AlRu2Sc8 (space group Imm2, no. 44) by r2SCAN => first-neighbor distance r(Sc–Ru) 2.57 angstrom, first-neighbor distance r(Sc–Al) 2.79 angstrom
Mo2O8RbY (space group P-3m1, no. 164) by r2SCAN => electron density-of-states effective mass 2.9 m_0, Nc at 300 K 1.2e+20 per cm³, spacing of the two lowest CBs 0.00 eV, hole effective mass 3.9 m_0, hole DOS effective mass 10 m_0, effective density of states at the valence band edge at 300 K 8.5e+20 per cm³
HfNiSi (space group Pnma) by r2SCAN => electron occupation of the 5d subshell per hafnium atom 3.2, DOS-weighted average of E − EF over occupied Hf 5d states -2.85 eV, electron occupation of the 3d subshell per nickel atom 8.8, DOS-weighted average of E − EF over occupied Ni 3d states -2.58 eV, electron occupation of the 3p subshell per silicon atom 3.2, DOS-weighted average of E − EF over occupied Si 3p states -3.77 eV
Ba2O3Zn (space group C2/c, no. 15) by r2SCAN => electron occupation of the 5p subshell per barium atom 5.9, band center ε_5p − E_VBM of occupied Ba states -10.81 eV, electron occupation of the 3d subshell per zinc atom 9.9, band center ε_3d − E_VBM of occupied Zn states -4.94 eV, electron occupation of the 2p subshell per oxygen atom 5.4, band center ε_2p − E_VBM of occupied O states -1.24 eV
CaLaTe2 (space group P4/mmm) by r²SCAN+rVV10 => real part of the dielectric constant at a wavelength of 633 nm 2.2, ε2 at 633 nm 1.9
WOCl4 (space group I4) by HSE06 => calculated minimum direct energy gap 3.00 eV, calculated band gap with SOC 2.86 eV, calculated minimum direct band gap with spin-orbit coupling 2.89 eV
La3S8Y4 (space group C2/m, no. 12) by r2SCAN => ΔEf -2.36 eV per atom
C4H9Br2NO2Pb2 (space group P-1) by HSE06 => calculated band gap 4.02 eV
CsPdH3 (space group P63/mmc) by r2SCAN => width of the photon-energy range with hyperbolic dispersion 2.51 eV, average interband ε₂ between 800 and 2500 nm 3.6
Ca2MnNi4As3 (space group P-4m2) by r2SCAN => Ca 3d partial density of states at the Fermi level per eV per Ca atom 0.29, Mn 3d partial density of states at the Fermi level per eV per Mn atom 0.31, Ni 3d partial density of states at the Fermi level per eV per Ni atom 0.68, As 4s partial density of states at the Fermi level per eV per As atom 0.031, As 4p partial density of states at the Fermi level per eV per As atom 0.38
AgAu3Ba6 (space group P21/m, no. 11) by r2SCAN => ρ × λ (worst axis) 66.2 ×10⁻¹⁶ Ω m²
O12S3SnZn (space group R3c, no. 161) by HSE06 => calculated minimum direct energy gap 4.59 eV, calculated band gap with SOC 4.59 eV, calculated minimum direct band gap with spin-orbit coupling 4.59 eV
Bi4O4Se3 (space group Amm2) by r²SCAN shifted to the HSE06 gap => long-wavelength refractive index 3.24, clamped-ion dielectric permittivity ε(∞) 10.5, n at 589 nm 3.98, birefringence Δn at long wavelengths 0.665, Δn at 589 nm 1.447, energy at which direct absorption first reaches 1 per micrometre 2.14 eV
La2Rh4In3 (space group Cmce) by r2SCAN => ε″ (interband, 0.5 eV) 66, ε″ (interband, 0.75 eV) 54, ε″ (interband, 1 eV) 48, ε″ (interband, 1.25 eV) 31, ε″ (interband, 1.5 eV) 23, ε″ (interband, 2 eV) 20
Sr2InGa4Al3 (space group P-4m2) by r2SCAN => plasma frequency 4.28 eV, RMS Fermi velocity 8.47 ×10⁵ m/s, resistivity–mean free path product (ρλ) 24.4 ×10⁻¹⁶ Ω m², minimum plasma frequency 2.36 eV, ωp,max 4.97 eV, resistivity scaling figure of merit ρλ for the best axis 18.5 ×10⁻¹⁶ Ω m²
Al2MnNb6 (space group P-62m, no. 189) by r2SCAN => saturation magnetisation μ_0M_s 0.039 T, spin polarisation P(EF) -8 %